{"compound": "I4/mcm Co2B(110) on P63mc CdS(10-10)", "method": "r²SCAN+rVV10 with HSE06 band edges", "remark": "this method failed a lab check: a barrier's change between two metals on one substrate", "barrier height ΦBn [eV]": 0.41, "barrier height ΦBp [eV]": 1.78}
{"compound": "Ru2Si on Si(111), with segregated Cl", "method": "r²SCAN with HSE06 band edges", "remark": "this method failed its lab check", "barrier height ΦBn [eV]": 0.51, "barrier height ΦBp [eV]": 0.61}
{"compound": "Sb2Te3 on phosphorene", "method": "r²SCAN+rVV10 with HSE06 band edges", "conduction band offset Ec(Sb₂Te₃) − Ec(phosphorene) [eV]": -0.676}
{"compound": "Ga₂O₃ (010) (β-gallia structure) covered by Pd (111)", "method": "r²SCAN+rVV10 with HSE06 band edges", "barrier height ΦBn [eV]": 1.62, "observed": "Pd on Ga2O3 (β): Schottky barrier for electrons 1.28 eV (single crystal, (010) face, 300 K, C-V)"}
{"compound": "a-B₀.₉Al₀.₁O₁.₅/Si interface", "method": "r²SCAN with hybrid band edges", "remark": "a learned potential made the glass; this method failed its lab check", "conduction band offset Ec(B₀.₉Al₀.₁O₁.₅) − Ec(Si) [eV]": 2.492, "valence band offset Ev(Si) − Ev(B₀.₉Al₀.₁O₁.₅) [eV]": 6.423}
{"compound": "Nb₃B₂ (100) covered by Ni₃Se₂ (011̄2)", "method": "r²SCAN+rVV10", "interfacial work of separation [J/m2]": 3.87, "shortest film–substrate distance [Å]": 1.99, "contact potential [eV]": 1.46}
{"compound": "HfSn/AlGaSb₂ (110) interface", "method": "r²SCAN with HSE06 band edges", "remark": "this method failed its lab check", "barrier height ΦBn [eV]": 0.30, "barrier height ΦBp [eV]": 0.54}
{"compound": "PtSi/AlN (0001̄) interface", "method": "DFT (r2SCAN)", "interfacial energy γ [J/m2]": 1.52}
{"compound": "tetragonal PbTiO₃ (210)/SrS (100) heterojunction", "method": "r²SCAN+rVV10 with HSE06 band edges", "valence band offset Ev(PbTiO₃) − Ev(SrS) [eV]": -0.34, "conduction band offset Ec(PbTiO₃) − Ec(SrS) [eV]": -0.90}
{"compound": "Cu(111) on NaCl(001) (rock salt structure)", "method": "r²SCAN+rVV10", "metal–substrate distance [Å]": 2.90}
{"compound": "Pt (110) contact on rhombohedral CuAlO₂ (011̄2)", "method": "r²SCAN+rVV10 with HSE06 band edges", "remark": "this method failed a lab check: a barrier's change between two metals on one substrate", "barrier height ΦBn [eV]": 1.91, "barrier height ΦBp [eV]": 1.59}
{"compound": "Sn on ZnO(10-10)", "method": "DFT (r2SCAN)", "interfacial energy γ [J/m2]": 0.94}